Computed values

bare Mo(110), C atom (bonded to 2 H and C, and to 3 Mo of the surface; one of 2 alike) of intact adsorbed (2,4-dimethylpentadienyl)(ethylcyclopentadienyl)ruthenium, coverage 0.89 per nm²
functional: RPBE ΔSCF on r2SCAN+rVV10 geometries
remark: its lab check passed, but had no case like this; partly dissociated, with a bond stretched by over 18%
binding energy of the C 1s photoemission line (zero at the Fermi level, calibrated using one measured line): 284.38 eV

Ge-doped monoclinic Hf0.75Zr0.25O2 (P21/c) with 6.25% of cation sites substituted, fully relaxed, single Hf23Zr7Ge2O64 SQS
functional: r2SCAN+rVV10
remark: not checked against measurements
shortest lattice parameter of the pseudocubic cell: 5.095 angstrom
intermediate pseudocubic lattice constant: 5.126 angstrom
longest edge of the pseudocubic cell: 5.317 angstrom

RuOF4* dissociation to RuF4* + O* on O/Ru(0001) with an initial coverage of 9.8 O atoms/nm², 1.02 nm² of surface per periodic cell
functional: optB88-vdW//rev-vdW-DF2
remark: the same calculation in rev-vdW-DF2 missed its lab check on clean surfaces' barriers; the layer rearranges into a higher form than its reference, and a lower one may exist
Ea from the adsorbed reactant: 0.45 eV

interstitial O near the interface of SiO2 on Si3N4, 1.4 Å into the amorphous Si3N4 from interface 2, bonded to 2 Si at charge +2, bonded to 2 Si at charge -2, Fermi level at the VBM of amorphous Si3N4, against O2 molecules
functional: HISS
remark: one site in one model; its depth differs with its charge; not checked against measurements
formation energy of the -1 charge state: 2.56 eV
formation energy of the -2 charge state: 3.67 eV

the reaction RuF4* → RuF3* + F* on Al/Ru-terminated RuAl(110)
functional: r2SCAN+rVV10//rev-vdW-DF2
remark: this method puts whole depositions too far uphill; the energy of spin polarization is rev-vdW-DF2's; the slab's lower magnetic state isn't used
ΔE_rxn (species adsorbed separately): -0.59 eV

aqueous cleavage of the Si-O bond of Si(OH)3-OH by water (helped by F⁻), plus 3 explicit H2O, etchant conc. 1 M, proceeding associatively
functional: ωB97M-V/SMD//B3LYP-D4
remark: this method missed its lab check
gas-phase ΔEel part of the activation Gibbs energy at 25 °C: -25.5 kJ/mol
continuum solvation correction ΔΔG_solv to the free-energy barrier at 25 °C: 42.3 kJ/mol
ΔZPVE term in ΔG‡ (25 °C): 5.9 kJ/mol
thermal enthalpy term in the activation free energy at 25 °C: -6.4 kJ/mol
entropic contribution (−TΔS‡) to the Gibbs free energy of activation at 25 °C: 66.1 kJ/mol

OH-decorated O vacancy near the interface of Si4O5N2 on an Si(001) substrate, 0.3 Å deep in a-Si4O5N2, measured from interface 1
functional: HSE06
remark: one site in one model; its depth differs with its charge
total spin moment in charge state -1: 0.00 Bohr magnetons

amorphous ternary oxide containing gallium and zinc in a mole ratio of 2 to 1, O atom (bonded to 2 Ga and 1 Zn; 3.98 Å from the defect) at an O vacancy (charge 0; the missing O was bonded to 2 Ga and 1 Zn; nearest metals Ga at 1.2 Å, Ga at 1.5 Å, Zn at 2.7 Å, Ga at 3.5 Å and Zn at 3.6 Å)
functional: r2SCAN
remark: such values missed their lab check; a learned potential made the glass; includes a lasting rearrangement of the glass
oxygen-17 quadrupolar coupling C_Q: 5.96 MHz
quadrupolar asymmetry parameter ηQ: 0.28

clean InAs(110) slab, W atom (in F5W; bonded to 5 F, and to As of the surface) of the adsorbed product of the step WF6 → WF5* + F*, coverage = 0.64/nm2
functional: r2SCAN ΔSCF on r2SCAN+rVV10 geometries
remark: not checked against measurements; the product may have lower forms; less sure for a transition metal in a compound
W 4f7/2 XPS shift due to initial-state effects, relative to W with 6 bonded F neighbors in WF6 vapor: -1.66 eV

single Ni atom adsorbed on Rh(110)
functional: transition-state theory on PBEsol
remark: the same calculation in r2SCAN+rVV10 missed its lab check on barriers
Γ_hop per path in the second easiest direction at 25 °C: 6.7e-13 s⁻¹
Γ_hop per path in the second easiest direction at 100 °C: 5.7e-08 s⁻¹
Γ_hop per path in the second easiest direction at 250 °C: 0.024 s⁻¹
Γ_hop per path in the second easiest direction at 400 °C: 31 s⁻¹

the reaction Ir(acac)(CO)2* → Ir(acac)(CO)* + CO* on Ir(111) precovered with 11.2 Al per nm², 1.61 nm² cell, acac: acetylacetonate
functional: rev-vdW-DF2
remark: this method missed its lab check on clean surfaces' barriers; the surface itself rearranges; the search may have missed a lower arrangement of the layer; a lower path, on which other bonds change too, may exist; DFT didn't follow the whole path; it binds differently on the clean surface
transition-state energy relative to that on the clean surface, both referenced to the gas phase: -0.65 eV

amorphous Ga-Zn oxide (Ga:Zn = 1:2), O atom (bonded to 1 Ga and 3 Zn; 2.99 Å from the defect) at an O vacancy holding one H (charge +1; as H on metal; the missing O was bonded to 1 Ga and 3 Zn; nearest metals Ga at 1.7 Å, Zn at 2.2 Å, Zn at 2.3 Å, Zn at 2.6 Å and Zn at 3.4 Å)
functional: HSE06 on r2SCAN geometries
remark: such values missed their lab check; a learned potential made the glass
oxygen-17 quadrupolar coupling C_Q: -4.00 MHz

saddle point for C migration into the Ti(0001) surface, 1.9 C/nm², most stable surface site ↔ most stable subsurface site within the top 2.15 Å
functional: rev-vdW-DF2
remark: magnetic, but relaxed without spin
lower of the two C vibrational frequencies perpendicular to the path (host atoms fixed): 486 cm-1
frequency ν of the stiffer of the two C vibrations perpendicular to the diffusion path, host held fixed: 610 cm-1

otherwise bare Si(001)-(2×1), reaction F* + H* → HF(g) (recombinative desorption) at facing atoms of two dimer rows (Si-F and Si-H), cell cross-section 2.36 nm² parallel to the surface
functional: rev-vdW-DF2//r2SCAN+rVV10
remark: not checked against measurements; a state with two lone dangling bonds may have a lower, spin-polarized form
reaction energy with products at infinite separation: 2.42 eV
reaction energy with products still adsorbed: 2.09 eV
product desorption energy: 0.33 eV

tetragonal (P42/nmc) Hf0.5Zr0.5O2:Cr with Cr at a cation-site fraction of 18.8% and compensating V_O at an O-site fraction of 4.69%, fully relaxed, single Hf13Zr13Cr6O61 SQS
functional: HSE06 on r2SCAN+rVV10 geometries
remark: the same calculation in r2SCAN+rVV10 missed its lab check; the tetragonal cell is distorted, and is tetragonal only on average; an electronic state is unsure
E − E_Pca2_1: -0.9 meV per formula unit

Si–O bond cleavage in water of the SiON model cluster Si(NH2)3–OSiH3 by HF2⁻ accompanied by NH4⁺, 3 extra explicit H2O, [preassociated etchant] = 1 M, associative mechanism
functional: ωB97M-V/C-PCM//B3LYP-D4
remark: this method missed its lab check; probably overstates the barrier, as another protonated group would leave first
maximum Gibbs energy rise from the reactants or any on- or off-path minimum to a later transition state at 25 °C: 93.9 kJ/mol
common logarithm of the transition-state theory (TST) rate per bond per second with 1 molar pre-associated etchant at 25 °C: -3.7

gas-phase ligand-exchange reaction NbBr5 + SiH2I2 → NbBr4I + SiH2BrI
functional: transition-state theory with Eckart tunneling on PW6B95-D3(BJ)//ωB97X-D3(BJ)
remark: not checked against measurements
log10 k at 100 °C (high-pressure limit, k in cm³ molecule⁻¹ s⁻¹): -22.9
log10 k at 200 °C (high-pressure limit, k in cm³ molecule⁻¹ s⁻¹): -21.5
log10 k at 300 °C (high-pressure limit, k in cm³ molecule⁻¹ s⁻¹): -20.5
log10 k at 400 °C (high-pressure limit, k in cm³ molecule⁻¹ s⁻¹): -19.8

polar orthorhombic (Pca21) Hf0.5Zr0.5O2 with Ge on 3.12% of the cation sites and Ce on 3.12% of the cation sites, stress-free, one quasi-random Hf15Zr15GeCeO64 cell, uniform polarization reversal with the polar and spacer layers swapping roles
functional: r2SCAN+rVV10
remark: another path to the same state is lower
cell volume per cation at the saddle point: 35.78 Å3
computed band gap (at the transition state): 2.57 eV

an O vacancy near the interface of SiO2 on Si0.5Ge0.5(001) strained to Si, 2.0 Å into the amorphous SiO2 from interface 1, total charge 0, reaction: Si-Si + HF → Si-F + H-Si
functional: HSE06
remark: one path at one site in one model; an end point may not be fully relaxed; the path dips below its end; the products have a lower arrangement; not checked against measurements
total-energy change from initial to final state: -0.54 eV

hydroxylated m-ZrO2(001) [7.5 bridging OH nm⁻², 0.9 OH nm⁻² → Cl], reaction OH(surface) + 1/2 Cl2(g) → Cl(surface) + 1/2 O2(g) + 1/2 H2(g), simulation cell with a 1.07 nm² cross-section parallel to the surface
functional: HSE06//r2SCAN+rVV10
remark: not checked against measurements
mean reaction energy between zero coverage and this coverage: 1.63 eV

non-crystalline MgAl2O4, one N2 molecule, most favorable site in one cell, center to nearest glass atom 1.59 Å before insertion, shortest contact after insertion 2.27 Å for N–Mg
functional: PBE0-D3(BJ) on r2SCAN+rVV10 geometries
remark: not checked against measurements; a learned potential made the glass; bonds of the glass change
E_sol (vs. free gas, < 0 if bound): 1.02 eV

S on O's site near the interface of amorphous HfO2 on monolayer WS2, 6.0 Å into the amorphous HfO2 from interface 1, at a site bonded to 3 Hf
functional: HSE06+D3(BJ)
remark: one site in one model; shallow levels aren't counted
lowest-energy charge state when the Fermi level lies at the monolayer WS2 valence-band edge: 2 e
energetically favored charge state for a Fermi energy at the bottom of the conduction band of single-layer WS2: 0.00 e

MgO, (N_{O} + Li_{Mg}) complex, charge +1, spin 1/2, about C1 symmetry, nucleus: O with 5 Mg at 2.02 to 2.07 Å and 1 Li at 2.22 Å, 2.74 Å from the atom with the most spin
functional: DD-PBE0 on HSE06 geometries
remark: this charge is never the stable one
¹⁷O isotropic hyperfine coupling constant: -2.58 MHz
anisotropic ¹⁷O hyperfine coupling constant b (A∥ = a + 2b): -3.02 MHz
eQV_zz/h at the ¹⁷O nucleus: 1.09 MHz
spin density integrated over the atom's Voronoi cell: 0.015 electrons

surface step H2* → 2 H* over mixed Al/Rh-terminated RhAl(110) carrying 3.0 N(CH3)2 per nm², 1.01 nm² of surface per periodic cell
functional: r2SCAN+rVV10//rev-vdW-DF2
remark: the same calculation in rev-vdW-DF2 missed its lab check on clean surfaces' barriers; the top lies below the separated reactants or products
reverse reaction barrier with respect to separately adsorbed products: 0.71 eV
ETS relative to the gas-phase reactant: -0.50 eV
transition-state energy relative to that on the clean surface, both referenced to the gas phase: 0.22 eV

Si3Ge in the P-4m2 structure with 0.521% substitution of Si by As (1.9×10²⁰ cm⁻³), ordered alloy, neutral dopants (periodic supercell), site neighbored by 2 Si and 2 Ge, pristine r2SCAN lattice, site symmetry mm2, spin-orbit coupling excluded
functional: TASK on r2SCAN geometries
remark: not checked against measurements; another form is close in energy, and other methods may prefer it
free-electron count per dopant: 1

the aqueous cleavage of the Si-O bond of Si(OH)-O at a corner of the cube Si8O12, whose other corners bear H (a cluster model of SiO2) by HF2⁻, 3 further explicit waters, etchant at 1 mol/L, associative path
functional: ωB97M-V/SMD//B3LYP-D4
remark: this method missed its lab check
ΔE_elec of the reactant complex vs. separated reactants: -42.9 kJ/mol
Eel(TS1, Si-F formation) − Eel(separated reactants): -17.3 kJ/mol
E_elec rel. to isolated reactants (INT, adduct): -37.0 kJ/mol
E_elec(TS2, Si–O breaking and H transfer) − E_elec(separated reactants): -17.1 kJ/mol
electronic energy ΔE of the product complex referenced to the free reactants: -52.2 kJ/mol

amorphous In-Ga-Zn oxide (In:Ga:Zn = 2:1:3), In atom (bonded to 5 O; to 6 O without the defect; 2.32 Å from the defect) at an O vacancy (charge +2; the missing O was bonded to 2 In and 2 Zn; nearest metals Zn at 2.1 Å, In at 2.3 Å, In at 2.3 Å, Zn at 2.4 Å and Zn at 3.5 Å)
functional: r2SCAN
remark: not checked against measurements; a learned potential made the glass; without the cell's charged background, about 0.2 eV higher per unit of positive charge; with the core hole its sign may differ
ΔEB(In 1s, initial state) with respect to the pristine-film In average: 0.01 eV
defect-induced initial-state shift in the In 1s binding energy of the same atom: 0.40 eV

reaction Hf(NH2)Cp2Cl* → HfCp2Cl* + NH2* on Hf/N-terminated HfN(100)
functional: r2SCAN+rVV10//rev-vdW-DF2
remark: this method puts whole depositions too far uphill
ΔE_rxn (species adsorbed separately): 0.42 eV

amorphous ternary oxide containing indium and gallium in a mole ratio of 3 to 1, O atom (bonded to 3 In and 1 Ga; to 2 In and 1 Ga without the defect; 3.97 Å from the defect) at interstitial H (charge -1; as H on metal; nearest metals In at 1.8 Å, Ga at 2.1 Å, In at 2.7 Å, In at 2.9 Å and In at 3.3 Å)
functional: LAK on r2SCAN geometries
remark: such values missed their lab check; a learned potential made the glass; usually not the lowest form at this charge
oxygen-17 quadrupolar coupling C_Q: 3.25 MHz

non-crystalline As2Se3, one NO molecule, diffusion bottleneck in a single cell, its center 1.83 Å from the closest atom of the guest-free glass, closest contact d(N–Se) = 2.56 Å
functional: transition-state theory on r2SCAN+rVV10
remark: not checked against measurements; a learned potential made the glass; the search can miss sites where the gas takes an electron or reacts; a lower path may be missing; uncertain by an order of magnitude or more; a real film may be far more permeable
cell-specific log10 permeability (mol/(m s Pa), dilute gas, T = 25 °C): -25.7
cell-specific log10 permeability (mol/(m s Pa), dilute gas, T = 200 °C): -21.9
cell-specific log10 permeability (mol/(m s Pa), dilute gas, T = 400 °C): -19.9

initially bare cubic TaN(100), after adsorbing 7.8 F per nm², removal of one surface atom as TaF(g), 0.77 nm² cell
functional: RPBE//r2SCAN+rVV10
remark: not checked against measurements; an upper bound; r2SCAN+rVV10's magnetism here may be an artefact; the starting surface has a lower form
lowest-energy removal cost among the sites examined, any ligands taken off the surface: 6.26 eV

the second transition state in the aqueous oxidation of the Si-As bond of SiH2(OH)-AsH2 (a cluster model of arsenic-doped silicon) by H2O2 with HF, 3 further explicit waters, etchant at 1 mol/L, its parts already together, multistep oxidation; at this point: As-O forms, Si-As breaks, O-O breaks and 2 H transfers
functional: B3LYP-D4/C-PCM
Si(central)–As(leaving) bond length: 2.543 angstrom
imaginary-mode frequency νi (magnitude): 179 cm-1